First-principles data

When an interstitial Y in phosphosilicate glass, one P to every eight Si (charge state +2, EF at midgap, averaged over the lowest-energy site of each cell) is calculated with r²SCAN (remark: not checked against measurements; the glass is a bond-switching model; charge or spin leaves the guest in some cells; an electronic state is unsure), the E_sol vs. bulk Y is -1.14 eV and the dissolution energy with respect to a free Y atom is -5.25 eV.